DFT results

| compound | system | method | remark | result |
|---|---|---|---|---|
| a Ga dangling bond (backed by three As) with added OH near the interface of Al2O3 on In0.5Ga0.5As(110) | 1.1 Å into the In0.5Ga0.5As from interface 1, the upper (110) face of In0.5Ga0.5As against Al2O3 | HSE | one site in one model; the site was built around H, so may be tight; a lower structure may be missing; the passivant also bonds to other atoms; not checked against measurements | binding energy (positive if bound) relative to a free OH radical, charge 0 before and after 4.57 eV; ΔE_b (positive if bound) relative to a free OH radical for E_F = E_VBM(In0.5Ga0.5As) 3.55 eV; energy released on binding a free OH radical, Fermi level at the middle of the In0.5Ga0.5As band gap 3.81 eV; E_b(OH) relative to the isolated OH radical, E_b > 0 if bound, E_F = E_C of In0.5Ga0.5As 4.07 eV |
| an As dangling bond (backed by two Ga and one As) with added OH near the interface of Al2O3 on As-terminated GaAs(001) | 1.2 Å into the GaAs from interface 2, the lower As-terminated (001) face of GaAs against Al2O3 | r²SCAN | one site in one model; the site was built around H, so may be tight; a lower structure may be missing; the passivant doesn't stay bonded at the defect; the defect moves or rebonds away from this site; its depth differs with its charge; not checked against measurements | ΔE_b (positive if bound) relative to a free OH radical for E_F = E_VBM(GaAs) 3.65 eV; energy released on binding a free OH radical, Fermi level at the middle of the GaAs band gap 4.08 eV; E_b(OH) relative to the isolated OH radical, E_b > 0 if bound, E_F = E_C of GaAs 4.51 eV |